r²SCAN+rVV10 predicts that Ga5La2Sr [R-3m, #166] has a ΔE_f of -0.74 eV/atom.

r²SCAN0 predicts that Ba7Ca16HgBr48 [P3] has a ΔE_f of -2.38 eV/atom.

r²SCAN predicts that Al7O12Sc [Pc, #7] has a ΔE_f of -3.34 eV/atom.

revTPSS gives Au7Hg [I4/mmm] a ΔE_f of 0.00 eV/atom.

r²SCAN+rVV10 predicts that Ba2AgC12Bi2 [Pmma] has a ΔE_f of -0.17 eV/atom.

HSE predicts that Mg2Mn2O9Ta2 [P-3c1, #165] has a ΔE_f of -2.70 eV/atom.

r²SCAN gives magnesium sulfate [I-4, #82] a ΔE_f of -2.06 eV/atom. In the lab, MgSO4 (Cmcm) shows a formation enthalpy of -1284.9 kJ/mol (298 K).

r²SCAN+rVV10 predicts that As6Na2Si7 [C2/m, #12] has a ΔE_f of -0.22 eV/atom.

HSE predicts that ordered YIn0.9375Al0.0625O3 [P-1, #2] has a ΔE_f of -2.66 eV/atom.

r²SCAN+D4 predicts that SiTe6Y3 [C2/m, #12] has a ΔE_f of -1.18 eV/atom.

r²SCAN gives Gd4Ge3NiO13 [P63, #173] a ΔE_f of -2.69 eV/atom.

rev-vdW-DF2 predicts that AgBr [P63/mmc] has a ΔE_f of -0.27 eV/atom. As measured, AgBr (cubic, Fm-3m) has a formation enthalpy of -99.5 kJ/mol (293 K).

r²SCAN gives IrNbOsZn [F-43m, #216] a ΔE_f of -0.37 eV/atom.

r²SCAN+rVV10 gives Ag6Be2GaMoSn2Te12 [Fmm2, #42] a ΔE_f of -0.12 eV/atom.

r²SCAN gives α-lithium metaborate a ΔE_f of -2.55 eV/atom. When it is measured, the formation enthalpy is -1019.2 kJ/mol (298.15 K).

r²SCAN+rVV10 predicts that ordered Cs0.25Na0.75InTe2 [Cc, #9] has a ΔE_f of -0.74 eV/atom.